First-principles data

Within r2SCAN, an O atom (bonded to 1 In and 3 Zn; to 1 In and 2 Zn without the defect; 3.90 Å from the defect) at interstitial H (charge +1; as a hydroxyl; nearest metals Zn at 2.3 Å, Zn at 2.4 Å, Ga at 2.8 Å, Zn at 3.1 Å and Ga at 3.2 Å) in amorphous mixed oxide of indium, gallium and zinc in the atomic proportions 1:1:2 (remark: such values missed their lab check; a learned potential made the glass) is found to have a ¹⁷O quadrupolar coupling constant C_Q of 3.21 MHz and a η (EFG) of 0.50.
Interstitial Au in beta-Si3N4 (P63/m) (charge +1, no free-carrier scattering, 1e20 defects/cm³) was studied in HSE06 (partly with r2SCAN force constants) + T-matrix and Boltzmann transport (remark: the same calculation in r2SCAN missed its lab check on dopants that give free carriers; the defect's scattering is probably a little low; this method makes the pure crystal's conductivity far too high), where its in-plane (⊥ c) lattice thermal conductivity at 300 K equals 76.1 W/(m·K) and its lattice thermal conductivity along the c axis at 300 K equals 200 W/(m·K).
Within r2SCAN+rVV10, the reaction Zr-O-H* + Zr(NMe2)4 → Zr-O-Zr(NMe2)3* + HNMe2 (next cycle's ligand exchange; following O-H* + ZrCl4 → O-ZrCl3* + HCl and then O-ZrCl3* + H2O → O-ZrCl2(OH)* + HCl and then O-ZrCl2(OH)* + H2O → O-ZrCl(OH)2* + HCl and then O-ZrCl(OH)2* + H2O → O-Zr(OH)3* + HCl; the grafted Zr is bonded to one O and one OH of the surface) on α-cristobalite SiO₂(101) with a single-silanol surface concentration of 4.9 × 10¹⁴ cm⁻² (1.63 nm² cell) is found to have a product bond length r(Zr–O) for the newly formed bond of 2.42 Å.
Within r2SCAN+rVV10, the ligand transfer O* + BBr3 → O-BBr2* + Br*, which hands Br to a top Hf atom (originally bonded to 5 O) on clean amorphous HfO₂ surface (1.19 nm² cell) (remark: one patch of a glass that a learned potential made) is found to have a length of the Br–Hf bond formed in the reaction, in the product geometry of 2.55 Å and a length of the B–O bond formed in the reaction, in the product geometry of 1.33 Å.